Computed values

| crystal | case | theory | remark | mean energy of the majority-spin Zr d level in the conduction band relative to the VBM [eV] | E_min(Zr d, majority spin, CB) − E_VBM [eV] | upper edge of the majority-spin Zr d band in the conduction band, above the VBM [eV] | percent occupancy of the majority-spin Zr d resonant level in the conduction band [%] | localization on Zr of the majority-spin Zr d level in the CB [%] |
|---|---|---|---|---|---|---|---|---|
| bulk InP (F-43m) in which 3.12% of the indium sites are occupied by zirconium (impurity density 6.1×10²⁰ cm⁻³) | neutral dopants repeated periodically, r2SCAN-rVV10 lattice constants of the undoped host, site symmetry -42m, SOC neglected | LAK on r²SCAN geometries | not checked against measurements; another form is close in energy, and other methods may prefer it | 2.27 | 1.93 | 2.80 | 0.0 | 49 |
| bulk GaAs (F-43m) in which 1.56% of the gallium sites are occupied by zirconium (impurity density 3.4×10²⁰ cm⁻³) | periodic dopants in the neutral charge state, lattice vectors of the r2SCAN-relaxed undoped host, spin-orbit effects omitted | TASK on r²SCAN geometries | not checked against measurements | 2.53 | 2.32 | 2.67 | 0.0 | 32 |